DFT results

When CoGePt$_{3}$Si$_{3}$ in Pm (+1% biaxial strain parallel to (010)) is calculated with DFT (PBE), the longest distance from Ge to its first shell of neighbours is 2.774 Å and the strain normal to the (010) plane is -1.146 %.

We ran DFT (PBEsol) on Ge$_{3}$Ni$_{2}$Pt$_{4}$ in Amm2 (+1% strain along [001], no Poisson relaxation) (remark: doubtful) and found that its longest distance from Ge to its first shell of neighbours is 2.699 Å.

We ran DFT (PBEsol) on GeO$_{8}$Si$_{3}$ in Cmmm and found that its longest distance from Ge to its first shell of neighbours is 1.898 Å.

We ran DFT (PBEsol) on C$_{2}$Ge$_{2}$NbSi$_{3}$ in Amm2 (pressure: 10 GPa) and found that its longest distance from Ge to its first shell of neighbours is 2.510 Å and its change in volume is -6.735 %.

When CGe$_{2}$Si$_{4}$ in Cm (-2% biaxial strain parallel to (010)) is calculated with DFT-LDA, the longest distance from Ge to its first shell of neighbours is 2.377 Å and the strain normal to the (010) plane is 1.181 %.

When C$_{2}$Ge$_{4}$Si$_{3}$Sn$_{3}$ in Pmm2 is calculated with r2SCAN meta-GGA, the longest distance from Ge to its first shell of neighbours is 2.579 Å.

We ran DFT (PBE) on GeSi$_{2}$ in Cm (under uniaxial strain of -0.8% in the [010] direction) and found that its longest distance from Ge to its first shell of neighbours is 2.482 Å and its mean transverse strain is 0.143 %.

When Ti2SiGeO8 in Imm2 (-2% biaxial strain in the (001) plane) is calculated with r2SCAN meta-GGA, the longest distance from Ge to its first shell of neighbours is 1.906 Å and the strain normal to the (001) plane is 1.417 %.

We ran DFT (PBEsol) on GeO$_{8}$Sn$_{3}$ in Pmmm (-1% biaxial strain parallel to (001)) and found that its longest distance from Ge to its first shell of neighbours is 1.976 Å and its strain normal to the (001) plane is 0.331 %.

When Si4Ge3Sn in Cm (+1.6% uniaxial strain along [010]) is calculated with DFT (PBE), the longest distance from Ge to its first shell of neighbours is 2.605 Å and the mean transverse strain is -0.319 %.

When Al$_{2}$Ga$_{2}$GeO$_{8}$ in C2/m (under uniaxial strain of +0.5% in the [010] direction) is calculated with DFT (PBEsol), the longest distance from Ge to its first shell of neighbours is 1.949 Å and the mean transverse strain is -0.147 %.

We ran rev-vdW-DF2 on Ge$_{2}$SSe in Pmc2$_{1}$ (+2.4% biaxial strain parallel to (001)) and found that its longest distance from Ge to its first shell of neighbours is 2.607 Å and its strain normal to the (001) plane is -1.092 %.

When Ge$_{2}$NiPt in Pmc2$_{1}$ (under uniaxial strain of +1.2% in the [010] direction) is calculated with DFT (PBEsol), the longest distance from Ge to its first shell of neighbours is 2.905 Å and the mean transverse strain is -0.379 %.

We ran DFT (PBEsol) on GeSi$_{5}$ in C2/m (under uniaxial strain of -0.5% in the [001] direction) and found that its longest distance from Ge to its first shell of neighbours is 2.444 Å and its mean transverse strain is 0.080 %.

When GeRu$_{2}$Si in P2$_{1}$ (under uniaxial strain of +4.5% in the [100] direction) is calculated with DFT (PBEsol), the longest distance from Ge to its first shell of neighbours is 3.030 Å and the mean transverse strain is -1.513 %.

We ran rev-vdW-DF2 on Ge4SSe3 in Pmm2 (at 4.5 GPa) and found that its longest distance from Ge to its first shell of neighbours is 2.758 Å and its change in volume is -9.959 %.

We ran DFT (PBEsol) on GeSi in Cm (under uniaxial strain of -1.2% in the [010] direction) and found that its longest distance from Ge to its first shell of neighbours is 2.457 Å and its mean transverse strain is 0.250 %.

When Ni2GeSi in Pmn21 (+1% biaxial strain in the (001) plane) is calculated with DFT (PBEsol), the longest distance from Ge to its first shell of neighbours is 2.775 Å and the strain normal to the (001) plane is -1.122 %.

We ran r2SCAN meta-GGA on Ge$_{2}$Sb$_{2}$Se$_{5}$ in Cm (-0.8% biaxial strain parallel to (010)) and found that its longest distance from Ge to its first shell of neighbours is 3.224 Å and its strain normal to the (010) plane is 0.074 %.

When PdNiGeSi in Pm (+1.5% biaxial strain in the (001) plane) is calculated with DFT (PBE), the longest distance from Ge to its first shell of neighbours is 2.884 Å and the strain normal to the (001) plane is -1.472 %.

We ran DFT-LDA on CoGeNiSi in Pmn2$_{1}$ (under uniaxial strain of +2.4% in the [010] direction) and found that its longest distance from Ge to its first shell of neighbours is 2.694 Å and its mean transverse strain is -1.098 %.

When Ge$_{3}$HfO$_{8}$ in Cmmm (-3.6% biaxial strain parallel to (001)) is calculated with r2SCAN meta-GGA, the longest distance from Ge to its first shell of neighbours is 1.937 Å and the strain normal to the (001) plane is 2.663 %.